DFT results

compound, space group, system, method, remark, result
GaAs, F-43m, "in shear on (110) along [001], other stresses relaxed", RPBE, -, true shear stress (at 1.4% shear strain) 0.68 GPa; true shear stress (at 3.5% shear strain) 1.71 GPa; true shear stress (at 7% shear strain) 3.40 GPa; true shear stress (at 10.5% shear strain) 5.02 GPa; true shear stress (at 14% shear strain) 6.54 GPa; true shear stress (at 17.5% shear strain) 7.86 GPa
C5H5 adsorbate layer on NiSi(111) terminated by both Ni and Si, -, 1.54 nm² cell, rev-vdW-DF2, "not checked against measurements; a forced packing, past saturation", "mean formation energy per adsorbate (4.5 per nm², against CH4(g) and H2(g)) 5.41 eV; mean formation energy per adsorbate (5.2 per nm², against CH4(g) and H2(g)) 5.78 eV"
4H-SiC, -, "carbon–carbon complex (C_i–C_i), 4H polytype, charge +2, Cs symmetry", PBEsol at r²SCAN's lattice, -, bond length C-C (the shortest at the defect) 1.304 Å
aqueous cleavage of the Si-O bond of SiF3-OAs(OH)2 (a cluster model of arsenic-doped oxide) by water, -, "3 further explicit waters, in pure water, associative path", r²SCAN-D4/SMD//B3LYP-D4, this method missed its lab check, "Gibbs energy of the reactant complex relative to the separated reactants (25 °C) 12.2 kJ/mol; Gibbs energy of the first transition state relative to the separated reactants (Si-O forms, 25 °C) 21.4 kJ/mol; Gibbs energy of the first intermediate relative to the separated reactants (adduct, 25 °C) 7.6 kJ/mol; Gibbs energy of the second intermediate relative to the separated reactants (adduct, 25 °C) -4.4 kJ/mol; Gibbs energy of the third intermediate relative to the separated reactants (adduct, 25 °C) 14.6 kJ/mol; Gibbs energy of the fourth transition state relative to the separated reactants (Si-O breaks, 25 °C) 17.7 kJ/mol"
clean anatase TiO2(101) surface, -, "ordered monolayer of the amine C18H39N (R-NH2 → RNH2*, R = octadecyl), 5.17 molecules per nm², 2 per cell", r²SCAN+rVV10 on rev-vdW-DF2 geometries, not checked against measurements, "reaction energy per molecule (from the uncoated surface and the gas, negative if favourable) -2.65 eV"
CsCl-type LaZn, Pm-3m, r2SCAN structure, r²SCAN, the lattice has imaginary phonons at 295 K in one or more functionals, product ρλ of resistivity and mean free path (constant mean free path) 12.1 ×10⁻¹⁶ Ω m²
aqueous-phase displacement of H2O from the [MoF(H2O)5]²⁺ ion by F⁻ to form [MoF2(H2O)4]⁺, -, -, PBE0-D3(BJ)/SMD//B3LYP-D4 with no outer waters, the same calculation in ωB97M-V/SMD missed its lab check; the method's mean absolute error on like measurements is 8.8 log units, log10 of the binding constant at 25 °C 19.1
the reaction Si2H6* → SiH3SiH2* + H* on Co/Si-terminated CoSi2(110), -, -, optB88-vdW//rev-vdW-DF2, the same calculation in rev-vdW-DF2 missed its lab check; it probably has a faster way to split; no saddle was found on the path; a reactant or product has no intact minimum; further bonds break past the saddle, energy of the proposed path's top relative to the gas-phase reactant -0.36 eV
amorphous InGaZnO4 (cooled at 3 K/ps), -, "Ga atom (bonded to 4 O at 1.82 to 1.86 Å), defect-free, quenched sample 3", r²SCAN with semicore states, such values missed their lab check; a learned potential made the glass, quadrupole coupling C_Q of ⁷¹Ga 13.1 MHz
WOF4 on W(110), -, -, detailed balance with unit sticking on optB88-vdW//rev-vdW-DF2, the same calculation in rev-vdW-DF2 missed its lab check on binding energies, log10 of the desorption rate constant in s⁻¹ (200 °C) -12.8; log10 of the desorption rate constant in s⁻¹ (300 °C) -7.6; log10 of the desorption rate constant in s⁻¹ (400 °C) -3.9
dual cation-doped m-HfO2 (P21/c) with Y on 6.25% and Ce on 3.12% of cation sites and charge-compensating vacancies on 1.56% of O sites, -, "stress-free, one quasi-random Hf29Y2CeO63 cell", r²SCAN+rVV10, -, effective coordination number of Y 6.7; mean bond length of Y 2.261 Å; effective coordination number of Hf 6.6; mean bond length of Hf 2.125 Å; effective coordination number of Ce 5.9; mean bond length of Ce 2.243 Å
monoclinic CuAl, C2/m, "0.2 at.% excess Cu, cell with β = 125°", PBEsol + transition-state theory with r²SCAN vibrations, the same calculation in r2SCAN missed its lab check on diffusion in compounds; leaves out a mechanism that could be faster; a lower path may exist, Arrhenius activation energy at 300 °C of the net-transport (not tracer) diffusivity of Cu (along b) 1.80 eV; log10 of the net-transport (not tracer) diffusivity of Cu in cm²/s at 100 °C (along b) -25.3; log10 of the net-transport (not tracer) diffusivity of Cu in cm²/s at 300 °C (along b) -17.0; log10 of the net-transport (not tracer) diffusivity of Cu in cm²/s at 400 °C (along b) -14.6
SrTiO3-based perovskite alloy with 1 La on the Sr sublattice and 1 Al on the Ti sublattice per 4 formula units, -, "lowest arrangement found, (110) film clamped to the lattice of SrRuO3, space group P1, pseudocubic axes a ≤ b", PBEsol on r²SCAN+rVV10 geometries, not checked against measurements; for one orientation of the dopants; its symmetry isn't settled, mean Born effective charge of Sr along a 2.52 e; mean Born effective charge of Sr along b 2.58 e; mean Born effective charge of Sr along c 2.65 e; mean Born effective charge of La along a 4.39 e; mean Born effective charge of La along b 4.13 e; mean Born effective charge of La along c 4.31 e
[Pb(H2O)6]²⁺ + C5H7O2⁻ = [Pb(C5H7O2)(H2O)3]⁺ + 3 H2O (aqueous), -, "ligand, in any protonation state: acetylacetonate", ωB97M-V/SMD//B3LYP-D4 with 12 explicit outer waters, this method missed its lab check; the method's mean absolute error on like measurements is 1.8 log units, log10 of the binding constant at 25 °C 7.7; standard Gibbs energy of reaction at 25 °C -44.2 kJ/mol
the reaction H2* → 2 H* on Ir(111) precovered with 6.8 I per nm², -, 1.03 nm² cell, RPBE//rev-vdW-DF2, getting through the layer probably has a higher barrier; no saddle was found on the path, energy of the proposed path's top above the separately adsorbed products 0.17 eV; energy of the proposed path's top relative to the gas-phase reactant 0.47 eV
low quartz (SiO2), -, "fluorine–aluminum complex (F_O–Al_Si), charge -1, spin 1/2, about C1 symmetry, nucleus: Al with 3 O at 1.71 to 1.73 Å and 1 F at 1.76 Å, part of the defect, 2.97 Å from the atom with the most spin", PBEsol on HSE06 geometries, this charge is never the stable one; the isotropic part lacks core polarization, isotropic ²⁷Al hyperfine coupling a 15.2 MHz; axial ²⁷Al hyperfine coupling b (A∥ = a + 2b) 2.67 MHz
beta-MoSi2, -, interstitial sodium atom, HSE, -, "distance from the Na atom to its nearest neighbour, Si (charge +1) 2.23 Å; distance from the Na atom to its nearest neighbour, Si (charge 0) 2.26 Å"
bixbyite In2O3, Ia-3, "indium vacancy, on the In site with 6 O neighbours at a mean 2.18 Å, net spin 1 μB at charge -2 and 0 μB at charge -3, in a metastable form at charge -2", DD-r²SCAN, "one charge is never the lowest (negative U); the host also self-traps holes; such barriers missed their lab check, and real ones can be far lower", Marcus capture barrier (hole capture at charge -3) 0.28 eV
p-OSG (SiCOH) with 2 CH3 per 3 Si (cell composition Si27C18O45H54), -, "reaction Si-CH3 + H2O → Si-OH + CH4 of one molecule with one Si-CH3 bond, at one 1.84 Å bond picked as typical, with the attacked Si bonded to 3 O and 1 C, and the leaving C to 3 H and 1 Si at angles of 111°, 111° and 111° to the bond", PBE0-D3(BJ) on r²SCAN+rVV10 geometries, "barely checked against measurements; the glass is a bond-switching model; probably about 0.2 eV too low, to judge by coupled cluster on molecules", transition-state energy (relative to the free gas and the empty glass) 1.97 eV; activation barrier (from the molecule's lowest state beside the bond) 2.38 eV
one He atom on free-standing graphene with a divacancy whose 4 rim atoms are replaced by N, -, at the transition state for passing through, r²SCAN+rVV10, -, deformation energy of the sheet 0.27 eV; net spin moment 0.00 μB
(111)-oriented TiN with O on every N site of the next growth layer and H attached to one of every three such O atoms, -, "surface O atom (bonded to 3 Ti, and to Al of the adsorbate; 0.1 Å above the adsorbate-free surface's top heavy atom) beside intact adsorbed AlCl3, coverage 1.08 per nm²", r²SCAN ΔSCF on r²SCAN+rVV10 geometries, "its lab check passed, but had no case like this; an idealized termination", "core-level O 1s binding energy (from the Fermi level, calibrated to one measured line) 531.32 eV"
the reaction Al(C2H5)2(EtCp)* → Al(C2H5)2* + (EtCp)* on Al/Ir-terminated IrAl(110), -, -, rev-vdW-DF2, this method missed its lab check, activation barrier from the adsorbed reactant 0.70 eV; energy of the transition state relative to the gas-phase reactant -2.65 eV
Al, Fm-3m, Si on Al's site, RPBE, the same calculation in PBEsol missed its lab check, relaxation volume -2.4 Å³; slope of the formation energy with tensile biaxial strain in the (111) plane 12 meV/%; slope of the formation energy with tensile strain under uniaxial stress along [100] 3 meV/%
Rh(Me-amd)(CO) adsorbed on Rh(111), -, "Me-amd: N,N'-dimethylacetamidinate", rev-vdW-DF2, this method missed its lab check, "formation energy (against Rh(s), CH4(g), NH3(g), H2O(g) and H2(g)) 4.53 eV"
isolated slab with 6 metal-atom layers built from bulk ferroelectric Pca21 Hf0.5Zr0.5O2 in the (100) orientation, -, "polar axis c, Hf and Zr in alternate planes, 1×2 cell, bare, doped with 2 La for Hf and 1 O vacancy per 51 Å² cell, dopants in the middle layers", r²SCAN+rVV10, not checked against measurements; the doped film is only metastable; the k-mesh can miss a band edge, ionisation energy (face with the higher vacuum level before doping) 7.10 eV; ionisation energy (face with the lower vacuum level before doping) 7.65 eV; electron affinity (face with the higher vacuum level before doping) 3.53 eV; electron affinity (face with the lower vacuum level before doping) 4.07 eV; calculated band gap (counting any surface states) 3.6 eV
HF-induced splitting of Si(OH)3-N(CH3)2 (SiCN model cluster) at its Si–N bond under aqueous conditions, -, "3 further explicit waters, etchant at 1 mol/L, associative path", ωB97M-V/SMD//B3LYP-D4, this method missed its lab check, electronic energy of the reactant complex relative to the separated reactants -85.0 kJ/mol; electronic energy of the first transition state relative to the separated reactants (Si-F forms) -77.6 kJ/mol; electronic energy of the intermediate relative to the separated reactants (adduct) -131.3 kJ/mol; electronic energy of the second transition state relative to the separated reactants (Si-N breaks and H transfer) -96.9 kJ/mol; electronic energy of the product complex relative to the separated reactants -140.8 kJ/mol
MoO2F2* + BH2* → MoO2F* + BH2F* on Mo(110), -, -, RPBE//rev-vdW-DF2, this method puts whole depositions too far uphill, reaction energy (each species adsorbed separately) 0.03 eV
the aqueous equilibrium [Ga(H3SiO4)(H2O)5]²⁺ + H3SiO4⁻ ⇌ [Ga(H3SiO4)2(H2O)4]⁺ + H2O, -, "ligand, in any protonation state: silicate", r²SCAN-D4/SMD//B3LYP-D4 with 12 explicit outer waters, the same calculation in ωB97M-V/SMD missed its lab check; the method's mean absolute error on like measurements is 1.9 log units, log10 of the binding constant at 25 °C 4.2
"peroxide O-O dimer (self-trapped holes, defect charge +2) in amorphous In-Zn-O (2:1 In:Zn)", -, "on atoms within a few Å of an O site at the top of the valence band, originally bonded to Zn at 1.90 Å, Zn at 1.91 Å, Zn at 1.98 Å, Zn at 2.11 Å", HSE, "a learned potential made the glass; not checked against measurements, and a related check on crystals missed; one site in one model", transition level below conduction band (+2/0) 1.27 eV; transition level above valence band (+2/0) 0.70 eV
amorphous Al2O3 with 7.2 OH per nm², -, "reaction O-H* + MoCl5 → O-MoCl4* + HCl at a full inhibitor layer of phenol (bound by phenol + OH* → C6H5O* + H2O; 3.6 per nm²), 1.11 nm² cell, gas at 10 Pa", transition-state theory on HSE06-D3(BJ)//r²SCAN+rVV10, "not checked against measurements; from a constrained structure, not a true saddle; its electronic state is in doubt; one patch of a glass that a learned potential made; the slab has a lower form; with estimated vibrations", "log10 of the net rate per site in s⁻¹, ignoring competing reactions (250 °C) -19.8; log10 of the net rate per site in s⁻¹, ignoring competing reactions (400 °C) -15.9; log10 of the net rate per site in s⁻¹, ignoring competing reactions (550 °C) -13.4"
atomic H adsorbed on Al/Ni-terminated NiAl(110) precovered with 4.3 CN per nm², -, 0.94 nm² cell, optB88-vdW//rev-vdW-DF2, the same calculation in rev-vdW-DF2 missed its lab check on clean surfaces; the search may have missed a lower arrangement of the layer, formation energy (against H2(g)) -0.21 eV; change in adsorption energy from the clean surface (positive if weaker) 0.04 eV
transition state of the gas-phase oxidative addition CoCp(CO) + SiH2Cl2 → Co(SiH2Cl)CpCl(CO), -, triplet path, ωB97X-D3(BJ), -, magnitude of the imaginary frequency 338 cm-1; total Hirshfeld charge on the first reactant's atoms 0.18 e; net spin population on the first reactant's atoms 2.00